Computed values

We ran PBEsol on Ni6SnMn (P4/mmm, No. 123) (2/2 superlattice) and found that its density is 9.396 g/cm³, its mean distance to the nearest neighbour is 2.497 Å, its lattice constant a is 3.613 Å, its lattice constant c is 14.24 Å, its mean distance from Mn to its 12 nearest neighbours is 2.498 Å and its mean distance from Sn to its 12 nearest neighbours is 2.588 Å. When Bi2Ru3Ti2 (R3m, No. 160) is calculated with r2SCAN, the density is 10.86 g/cm³, the mean distance to the nearest neighbour is 2.696 Å, the lattice constant a is 4.470 Å, the lattice constant c is 21.66 Å and the mean distance from Bi to its 11 nearest neighbours is 2.922 Å. When CdMnSe2 (P-3m1, No. 164) (3/3 superlattice) is calculated with PBEsol (remark: not the ground state), the density is 6.636 g/cm³, the mean distance to the nearest neighbour is 2.703 Å, the lattice constant a is 3.887 Å, the lattice constant c is 18.67 Å, the mean distance from Cd to its 6 nearest neighbours is 2.820 Å and the mean distance from Mn to its 6 nearest neighbours is 2.647 Å. When ordered Ir2Si0.5Ge0.5 (P2_1/c, No. 14) (2/2 superlattice) is calculated with r2SCAN, the density is 17.28 g/cm³, the mean distance to the nearest neighbour is 2.448 Å, the lattice constant a is 8.072 Å, the lattice constant b is 7.746 Å, the lattice constant c is 5.344 Å and the β of the conventional cell is 90.00 °. We ran r2SCAN on Au10CrTi (Pmma, No. 51) (2/2 superlattice) and found that its density is 16.56 g/cm³, its mean distance to the nearest neighbour is 2.837 Å, its lattice constant a is 12.34 Å, its lattice constant b is 4.006 Å, its lattice constant c is 8.393 Å and its mean distance from Cr to its 12 nearest neighbours is 2.891 Å. We ran r2SCAN on VMoB3 (C2/m) (2 + 2 superlattice) and found that its density is 6.763 g/cm³, its mean distance to the nearest neighbour is 1.960 Å, its lattice constant a is 18.74 Å, its lattice constant b is 3.100 Å, its lattice constant c is 6.063 Å and its β of the conventional cell is 90.09 °. We ran HSE06 on MgZn3Hg2TeSSe4 (Cm) (1 + 1 superlattice) and found that its density is 5.834 g/cm³, its mean distance to the nearest neighbour is 2.503 Å, its lattice constant a is 21.74 Å, its lattice constant b is 4.168 Å, its lattice constant c is 6.894 Å and its β of the conventional cell is 90.16 °. When ordered MgS0.5Se0.25Te0.25 (P-4m2, No. 115) is calculated with HSE06, the density is 2.939 g/cm³, the mean distance to the nearest neighbour is 2.527 Å, the lattice constant a is 4.205 Å, the lattice constant c is 11.76 Å and the mean distance from Mg to its 4 nearest neighbours is 2.569 Å.